Compound	Symmetry	Theory	Result
WSe2	C2/m	r2SCAN+rVV10	average volume of tungsten atoms by Bader partitioning 13.8 Å³; average volume of selenium atoms by Bader partitioning 25.3 Å³
FeMgF4	Cmmm	r2SCAN+U	average volume of magnesium atoms by Bader partitioning 4.6 Å³; average volume of iron atoms by Bader partitioning 9.5 Å³; average volume of fluorine atoms by Bader partitioning 13.8 Å³
Ca3SrSi4	Pmm2	r²SCAN	average volume of strontium atoms by Bader partitioning 20.4 Å³; average volume of calcium atoms by Bader partitioning 15.4 Å³; average volume of silicon atoms by Bader partitioning 32.9 Å³
Mo2C	P-31m	r²SCAN	average volume of molybdenum atoms by Bader partitioning 14.0 Å³; average volume of carbon atoms by Bader partitioning 9.2 Å³
PtMnLi3O6	C2	r²SCAN	average volume of lithium atoms by Bader partitioning 3.0 Å³; average volume of manganese atoms by Bader partitioning 6.6 Å³; average volume of platinum atoms by Bader partitioning 11.9 Å³; average volume of oxygen atoms by Bader partitioning 13.1 Å³
C16H14CdN6	P21/c	r2SCAN+rVV10	average volume of cadmium atoms by Bader partitioning 15.3 Å³; average volume of carbon atoms by Bader partitioning 10.5 Å³; average volume of nitrogen atoms by Bader partitioning 13.7 Å³; average volume of hydrogen atoms by Bader partitioning 6.1 Å³
GaNi2	P63/mmc	r²SCAN	average volume of nickel atoms by Bader partitioning 11.5 Å³; average volume of gallium atoms by Bader partitioning 11.4 Å³
MoW3B4	Imm2	r²SCAN	average volume of tungsten atoms by Bader partitioning 12.8 Å³; average volume of molybdenum atoms by Bader partitioning 12.3 Å³; average volume of boron atoms by Bader partitioning 8.0 Å³